hexagonal K4LiO10Ta3 (#186) was studied in HSE06 hybrid DFT, where its calculated minimum direct band gap equals 4.01 eV and its bandgap calculated with spin–orbit coupling (SOC) equals 4.00 eV. LiMg2Si (F-43m) was studied in r2SCAN meta-GGA, where its ΔH_f equals 0.0 eV per atom.